Computed values

| compound | system | functional | remark | result |
|---|---|---|---|---|
| the reaction CC(O)O* → CO2* + C* on Mo(110) | - | harmonic transition-state theory on RPBE//rev-vdW-DF2 | - | log10 of the rate constant of the forward reaction in s⁻¹ at 200 °C 5.5; log10 of the rate constant of the forward reaction in s⁻¹ at 300 °C 7.0; log10 of the rate constant of the forward reaction in s⁻¹ at 400 °C 8.1; log10 of the reverse rate constant in s⁻¹ at 300 °C, per site at unit coverages 2.8 |
| reaction Ru(EtCp)(dmpd)* + O* → Ru(CH3C(CH)CHC(CH2)CH3)(EtCp)* + OH* on Ru(0001) precovered with 5.0 O per nm² | 1.59 nm² cell, dmpd: 2,4-dimethylpentadienyl | harmonic transition-state theory on optB88-vdW//rev-vdW-DF2 | the same calculation in rev-vdW-DF2 missed its lab check on clean surfaces' barriers; may be too fast, as any rise to the separated fragments isn't counted | log10(k_f/s⁻¹) at 200 °C, per site at unit coverages 0.2; log10(k_f/s⁻¹) at 300 °C, per site at unit coverages 2.5; log10(k_f/s⁻¹) at 400 °C, per site at unit coverages 4.1 |